PET-OMAD-S (machine-learned potential) predicts that Cs2InBiF6 (space group Fm-3m) has a wavenumber of the lowest-lying optical phonon at the Brillouin zone centre (negative if imaginary) of -69.38 1/cm.
PET-OMAD-S (machine-learned potential) predicts that LiAu2 (space group P-3m1) has a wavenumber of the lowest-lying optical phonon at the Brillouin zone centre (negative if imaginary) of 18.00 1/cm.
DFT-PBE predicts that a two-dimensional (2D) nanosheet of BiI3 has a wavenumber of the lowest-lying optical phonon at the Brillouin zone centre (negative if imaginary) of 25.70 1/cm.
revPBE gives Cs4NBr (space group P-43m) a wavenumber of the lowest-lying optical phonon at the Brillouin zone centre (negative if imaginary) of 11.91 1/cm.